First-principles data

At the PBE0 level, WCl₄ (C2/m, #12) shows a theoretical minimum direct band gap of 2.17 eV. According to LC-ωPBE, olivine-type Tm₂ZnS₄ (at the r²SCAN equilibrium geometry) (remark: 4f levels left out) has a theoretical minimum direct band gap of 8.28 eV. Measurements on it find a band gap of 3.6 eV (olivine type). At the DFT-r2SCAN level, K2PdSe10 (Pbam) shows a formation energy from the elements of -0.46 eV per atom. According to r²SCAN+D3, monoclinic Cu2GeS3 (Cc) has a formation energy from the elements of -0.40 eV per atom. Experiment gives it a formation enthalpy of -213.7 kJ/mol (298 K, EMF). According to vdW-DF2, L12 LaPd₃ has an a-axis length of 4.390 Å. Experimentally, LaPd3 (Pm-3m) has a = 4.233 Å (ordered Cu3Au type). According to RPBE, Ag₂Mo₂O₇ (P-1, #2) (remark: it relaxed far from the starting structure) has a high-frequency relative permittivity of 2.85. At the evGW0 level, monoclinic GaTe (C2/m, #12) (using the r2SCAN-rVV10 relaxed structure) shows a theoretical bandgap energy of 2.03 eV. When GaTe (C2/m) is measured, the band gap is 1.69 eV (298 K). At the r²SCAN+D3 level, Rb (Im-3m, #229) shows an a-axis length of 5.689 Å. As measured, Rb (Im-3m) has a = 5.585 Å.